Simulation summary

Formula, System, Theory, Remark, Result
"B at the Ir/β-Si3N4 coincidence phase boundary, (111) plane of Ir against (0001) plane of β-Si3N4", "Ir-site substitutional solute 0.2 Å off the interface plane, 1 solute per 1.60 nm², 25:3 surface-cell ratio, 30° in-plane rotation, Si3N4 under 3.2% and 3.2% strain", r²SCAN, "not checked against measurements; an idealized interface, with no sites tried inside the Si3N4; the solute relaxes over 1 Å off that site", segregation energy from an interstitial site in bulk Ir (negative if bound) -1.43 eV
C segregant at the O-terminated Ir(111)/SiO2(0001) coincidence interface (SiO2 as α-quartz), "interfacial solute density of one atom per 0.83 nm², 13:4 surface cells in coincidence at 13.9°, SiO2 side strained by -0.4% and -0.4%", r²SCAN, "not checked against measurements; an idealized interface, with no sites tried inside the SiO2; the partner has distorted; a lower, rearranged form isn't counted", segregation energy from an interstitial site in bulk Ir (negative if bound) (most stable site) -2.32 eV